Computed values

Crystal  Symmetry  Method  Result
PbSiS₂Se₂  C2, no. 5  PBEsol  modulus of rigidity (Hill average) 8.78 GPa; Hill-averaged Young's modulus 22.02 GPa; Voigt-Reuss-Hill Poisson ratio ν_VRH 0.254; speed of sound (longitudinal, polycrystalline) 2.380 km/s; v_t (polycrystal) 1.367 km/s
Al₃Ag  Pmmm, no. 47  PET-OMAD-S (machine-learned potential)  modulus of rigidity (Hill average) 28.54 GPa; Hill-averaged Young's modulus 77.35 GPa; Voigt-Reuss-Hill Poisson ratio ν_VRH 0.355; speed of sound (longitudinal, polycrystalline) 5.131 km/s; v_t (polycrystal) 2.433 km/s; θ_D from the mean sound velocity 321.7 K
GaAsO4  Cmmm  SevenNet-0 (machine-learned potential)  modulus of rigidity (Hill average) 100.8 GPa; Hill-averaged Young's modulus 254.2 GPa; Voigt-Reuss-Hill Poisson ratio ν_VRH 0.261; speed of sound (longitudinal, polycrystalline) 7.362 km/s; v_t (polycrystal) 4.190 km/s; θ_D from the mean sound velocity 642.4 K
Be₂PN₃  Cmc2₁, no. 36  MACE-MPA-0 (machine-learned potential)  modulus of rigidity (Hill average) 162.9 GPa; Hill-averaged Young's modulus 388.1 GPa; Voigt-Reuss-Hill Poisson ratio ν_VRH 0.191; speed of sound (longitudinal, polycrystalline) 11.58 km/s; v_t (polycrystal) 7.155 km/s; θ_D from the mean sound velocity 1179 K
KInO2  P63/mmc  LDA  modulus of rigidity (Hill average) 54.86 GPa; Hill-averaged Young's modulus 140.7 GPa; C11 204.3 GPa; C12 82.38 GPa; C13 54.90 GPa
SnAg₂Au₂Ba₂Ge₃  C2, no. 5  PET-OMat-S (machine-learned potential)  modulus of rigidity (Hill average) 25.02 GPa; Hill-averaged Young's modulus 65.40 GPa; highest zone-center phonon frequency of the computed cell 178.3 cm⁻¹; Voigt-Reuss-Hill Poisson ratio ν_VRH 0.307; speed of sound (longitudinal, polycrystalline) 3.299 km/s; v_t (polycrystal) 1.741 km/s
Hg₅S₂Se₃  R3m, no. 160  Stillinger-Weber (force field)  modulus of rigidity (Hill average) 20.73 GPa; Hill-averaged Young's modulus 55.56 GPa; C11 88.40 GPa; C12 44.45 GPa; C13 40.91 GPa; C33 91.03 GPa
InTaZr₂  P4/mmm, no. 123  PET-OMat-S (machine-learned potential)  modulus of rigidity (Hill average) 35.88 GPa; Hill-averaged Young's modulus 96.65 GPa; C11 130.5 GPa; C12 117.0 GPa; C13 86.38 GPa; C33 119.0 GPa